Simulation summary

Ta3NbO10 (space group Amm2), +1.5% uniaxial strain along [100]
functional: DFT-PBEsol
electron effective mass m*: 0.81 m0

AgHgAsS<sub>3</sub> (space group Cc, #9), +1% biaxial strain in the (001) plane, other dimensions held
functional: PBE+D3
electron effective mass m*: 0.52 m0

PbZnSe<sub>2</sub> (space group P3m1, #156), at 2 GPa
functional: LAK
electron effective mass m*: 0.39 m0

Tl3AsO3 (space group R3m)
functional: DFT-r2SCAN
electron effective mass m*: 0.60 m0

CdZnIn<sub>4</sub>O<sub>8</sub> (space group F-43m, #216)
functional: DFT-PBE
electron effective mass m*: 0.17 m0

ScIn<sub>2</sub>AlO<sub>6</sub> (space group R3, #146), +3% uniaxial strain along [1-100]
functional: DFT-PBEsol
remark: doubtful: the differences between the cells may be largely numerical noise or rounding
electron effective mass m*: 0.32 m0

WMoS<sub>2</sub>Te<sub>2</sub>, sheet, +2.4% biaxial strain in its plane
functional: DFT-PBEsol
electron effective mass m*: 0.42 m0

SbSI (space group Pnma), +1.5% uniaxial strain along [001]
functional: PBE+D3(BJ)
electron effective mass m*: 0.33 m0

alumotantite (aluminium tantalate), -1% biaxial strain in the (001) plane
functional: DFT (LDA)
remark: doubtful
electron effective mass m*: 0.83 m0

NaLiTa<sub>2</sub>O<sub>6</sub> (space group Pmm2, #25)
functional: DFT-PBE
electron effective mass m*: 0.48 m0

Bi<sub>2</sub>Te<sub>2</sub>S, sheet, +1.2% uniaxial strain along a shortest lattice vector
functional: DFT-PBE
electron effective mass m*: 0.10 m0

Cu2ClBr (space group P3m1)
functional: DFT-PBEsol
electron effective mass m*: 0.16 m0

magnesium metagermanate (space group I4/mcm, #140)
functional: DFT-PBE
electron effective mass m*: 0.29 m0

barium aluminum niobate (space group P4/mmm, #123)
functional: DFT-r2SCAN
remark: doubtful
electron effective mass m*: 0.45 m0

yttrium orthoaluminate (space group R32, #155), -1.2% uniaxial strain along [1-100]
functional: DFT-r2SCAN
electron effective mass m*: 0.56 m0

Ba<sub>2</sub>BiTaO<sub>6</sub> (space group Fm-3m, #225), on the lattice of Pb2BiTaO6
functional: DFT (LDA)
electron effective mass m*: 0.80 m0

Pb<sub>3</sub>ZrSn<sub>2</sub>O<sub>9</sub> (space group Cmmm, #65)
functional: DFT (LDA)
remark: doubtful
electron effective mass m*: 0.31 m0

CdHgBe<sub>2</sub>Te<sub>4</sub> (space group P3m1, #156)
functional: LAK
electron effective mass m*: 0.13 m0

SnSi<sub>2</sub>O<sub>6</sub> (space group C222, #21)
functional: DFT (LDA)
electron effective mass m*: 0.62 m0

HfSeS (space group P-3m1, #164), +3% biaxial strain in the (0001) plane, other dimensions held
functional: r2SCAN+rVV10
electron effective mass m*: 0.61 m0

MgZn<sub>3</sub>O<sub>4</sub> (space group P3m1, #156), +2% biaxial strain in the (0001) plane
functional: DFT-PBEsol
electron effective mass m*: 0.19 m0

GeSi<sub>3</sub> (space group Pmm2, #25), at 2 GPa
functional: DFT (LDA)
remark: doubtful
electron effective mass m*: 0.33 m0

Ge3HfF10 (space group Pmmm)
functional: GLLB-SC
electron effective mass m*: 0.64 m0

Zn<sub>2</sub>SSe (space group P-4m2, #115)
functional: DFT-PBEsol
electron effective mass m*: 0.13 m0